adsorbate-free Si(001)-(2×1), reaction SiH2Cl2(g) → SiHCl2* + H* (dissociative adsorption; SiHCl2 goes to the Sb atom and H to the Si atom) at the two atoms of one dimer (bare Si and bare Sb), 2.36 nm² surface cell / r²SCAN+rVV10 (remark: a bare dimer is flat rather than buckled in some state; the saddle covers only part of the step) / TS distance between the Si and Sb atoms that become bonded 4.81 Å / TS distance between the H and Si atoms that become bonded 2.23 Å / d(Si–H) at the TS (bond cleaved) 1.53 Å / lower bound on the imaginary frequency of the transition state 250 cm⁻¹